Computed values

According to r²SCAN+U, a (110) slab of thortveitite-type Ni2As2O7 (terminated by 2 O, with Ni beneath) has a surface energy of 0.7 J m-2.

At the DFT-r2SCAN level, the (100) surface of Na2Al2Si3O10·2H2O (Fdd2) (ending in half a plane of O over SiOH, half a plane of O and O) shows a surface energy of 1.1 J m-2.